NaInI2O6 (Pc) by GGA-PBEsol (remark: doubtful: the cell's symmetry or starting geometry may have kept it from a lower structure) => heat of formation -0.74 eV per atom
pyrite-type palladium diselenide, cubic FeS2 (pyrite) type input geometry by rVV10 => heat of formation -0.24 eV per atom
Pb2TiZrO6 (Amm2) by revPBE (remark: doubtful: it includes the strain energy of another functional's geometry) => heat of formation -2.29 eV per atom
NbMoS$_{4}$ (P$\bar{6}$m2) by GGA-PBEsol (remark: doubtful: it includes the strain energy of another functional's geometry) => heat of formation -1.05 eV per atom
Ga$_{4}$Al$_{3}$Sb$_{3}$As$_{4}$ (R3m) by PET-MAD-S 1.6 (machine-learned potential) => heat of formation -0.37 eV per atom
Ni3Cu3In2 (Pmm2) by DFT-LDA => heat of formation -0.07 eV per atom
Bi2SSeTe (R3m) by r2SCAN+D4 => heat of formation -0.35 eV per atom
GeC$_{4}$ (R3m) by DFT-LDA (remark: doubtful: it includes the strain energy of another functional's geometry) => heat of formation 0.79 eV per atom